Calculated properties

crystal; space group; functional; remark; highest phonon wavenumber at q = 0 (without LO–TO splitting) [1/cm]
Sn2B3N3F4; P1, #1; HSE; without LO-TO splitting; 1384